Calculated properties

When the K$_\text{Ba}$ defect in orthorhombic BaHgS$_4$Sn (Ama2, orthorhombic) (1 of 4 replaced) is calculated with DFT-PBEsol, the substitutional energy is 3.5 eV. We ran WC on Cl substituting for Br in a sheet of LaBr2 (1 in 24) (remark: doubtful: it includes the strain energy of another functional's geometry) and found that its substitutional energy is -0.3 eV. We ran MS1 on Pb substituting for Ta in Ba2LaTaO6 (C2/m) (1 in 4) (remark: doubtful: it includes the strain energy of another functional's geometry) and found that its substitutional energy is 9.3 eV. We ran BEEF-vdW on Br substituting for At in Fr2LiYAt6 (I4/mmm) (1 in 18) (remark: doubtful: it includes the strain energy of another functional's geometry) and found that its substitutional energy is -0.9 eV. When the S$_\text{N}$ defect (site 2 of 2) in triclinic CN$_2$Ta$_2$W (P1, triclinic) (1 of 12 replaced) is calculated with DFT-PBEsol (remark: doubtful: it relaxed to a cell whose proportions differ from the given one's by over 8%), the substitutional energy is 3.3 eV. We ran vdW-DF3-opt2 on the Ag$_\text{Hg}$ defect (site 2 of 4) in orthorhombic ordered HgS$_{0.125}$Te$_{0.875}$ (Fmm2, orthorhombic) (1 of 16 replaced) and found that its substitutional energy is 0.4 eV. We ran r2SCAN+rVV10 on the Ta$_\text{Zr}$ defect in trigonal Ba$_3$O$_9$PbZr$_2$ (P$\bar{3}$m1, trigonal) (1 of 6 replaced) and found that its substitutional energy is 1.9 eV. We ran rMS-RPBEl on Hf substituting for Ba (site 1 of 2) in Ba3CaRu2O9 (P-3m1) (1 in 6) (remark: doubtful: it includes the strain energy of another functional's geometry) and found that its substitutional energy is -0.6 eV. We ran DFT-r2SCAN on the Ni$_\text{Fe}$ defect (8-fold site) in hexagonal Fe$_5$Ge$_3$ (P6$_3$/mcm, hexagonal) (1 of 20 replaced) and found that its substitutional energy is -0.3 eV. We ran DFT-r2SCAN on the Re$_\text{Mn}$ defect in monoclinic MnNaO$_4$ (P2$_1$/c, monoclinic) (1 of 4 replaced) and found that its substitutional energy is -2.9 eV. We ran PET-OMat-S (machine-learned potential) on the Tl$_\text{Pb}$ defect (site 2 of 2) in monoclinic Cd$_2$Cs$_3$Pb$_2$Rb (Pm, monoclinic) (1 of 8 replaced) and found that its substitutional energy is 0.5 eV. We ran r2SCAN+D4 on Al substituting for Zn (site 1 of 3) in CdZn3Se4 (Cm) (1 in 12) and found that its substitutional energy is 1.1 eV.